Simulation summary

| Crystal | Symmetry | System | Theory | Average surface energy [J m-2] | Isotropic part of the mean tensile surface stress [N/m] |
|---|---|---|---|---|---|
| Sr3Al2Si2 | No. 71 | (011) face, outermost layer Sr, subsurface Si and, on the other side, outermost layer Sr, subsurface Sr and Si | r²SCAN | 0.90 | 0.4 |
| Y3Mg3RhCuZn | No. 174 | (10-10) face, outermost layer half a plane of Mg, subsurface Zn and, on the other side, outermost layer half a plane of Mg, subsurface MgCu | r²SCAN | 1.10 | 0.5 |